First-principles data

At the r2SCAN level, Ag2Au9Zn4 [P-3m1] shows a DOS at the Fermi level of 0.28 per eV per atom.
According to r2SCAN, GaAgBa2 [P4/mmm, no. 123] has an enthalpy of formation of -0.3 eV atom⁻¹.